First-principles data

Within GGA-PBE, Co3NiB2 (Fmm2) (+1.5% uniaxial strain along [010]) is found to have a longest distance from Co to its first shell of neighbours of 2.685 Å and a mean transverse strain of -0.493 %.